{"compound": "KH2ICl8", "space_group": "P-1", "method": "r²SCAN+rVV10", "formation energy from the elements [eV atom⁻¹]": -0.75}
{"compound": "cubic Laves phase TaCo2", "method": "DFT-r2SCAN", "formation energy from the elements [eV atom⁻¹]": -0.10}